{"formula": "baddeleyite-type HfO₂", "case": "barium-strontium pair (Ba_Hf–Sr_Hf), ground-state configuration in each charge state", "xc": "HSE06 hybrid DFT", "remark": "the pair may not be bound; not checked against measurements", "change in formation energy at a hydrostatic volume change of -1.5% (charge -4, Fermi level at the valence band top) [meV]": 399, "change in formation energy at a hydrostatic volume change of +1.5% (charge -4, Fermi level at the valence band top) [meV]": -422, "change in formation energy at -2% biaxial strain in the (001) plane (charge -4, Fermi level at the valence band top) [meV]": 1615, "change in formation energy at +2% biaxial strain in the (001) plane (charge -4, Fermi level at the valence band top) [meV]": -1412, "change in formation energy at -1% strain under uniaxial stress along [100] (charge -4, Fermi level at the valence band top) [meV]": 208, "change in formation energy at +1% strain under uniaxial stress along [100] (charge -4, Fermi level at the valence band top) [meV]": -231}
{"formula": "HfO2/SiO2 on Si0.75Ge0.25(001) strained to Si", "case": "Si atom (bonded to 3 O at 1.59 to 1.90 Å and 1 Si at 2.35 Å; bonded to the added O; at the Si0.75Ge0.25/SiO2 interface at the channel's upper face) at a Si dangling bond (backed by one Ge, one O and one Si) with added O (charge +1; 0.2 Å into the Si0.75Ge0.25 from the Si0.75Ge0.25/SiO2 interface at the channel's upper face) in a stack", "xc": "r2SCAN ΔSCF on HSE06 geometries", "remark": "atoms' shifts narrowly missed their lab check; one small model of the interface; the alloy is an ordered stand-in; the defect has rebonded away from its first site; the frozen core made Si's shifts 12% too large in test molecules", "core-level Si 2p binding-energy shift (relative to the same atom without the defect) [eV]": 2.00}
{"formula": "wurtzite GaN", "sg": "P63mc", "case": "P on N's site next to interstitial N, charge 0, spin 1/2, about Cs symmetry, nucleus: N with 1 P at 1.61 Å and 3 Ga at 1.89 to 2.18 Å, part of the defect, 1.61 Å from the atom with the most spin", "xc": "r2SCAN on HSE06 geometries", "remark": "in a test radical the isotropic part was over 25% off the all-electron value", "isotropic ¹⁴N hyperfine coupling a [MHz]": 11.8, "axial ¹⁴N hyperfine coupling b (A∥ = a + 2b) [MHz]": 8.68}
{"formula": "cubic boron nitride", "case": "Cu replacing B, net spin 3 μB at charge +1 and 2 μB at charge 0", "xc": "r2SCAN meta-GGA", "remark": "such energies were too low in their lab check", "vertical emission energy if radiative (electron capture at charge +1) [eV]": 4.19, "vertical photoionization energy (electron release from charge 0) [eV]": 4.90, "vertical emission energy if radiative (hole capture at charge 0) [eV]": 0.10, "vertical photoionization energy (hole release from charge +1) [eV]": 0.81}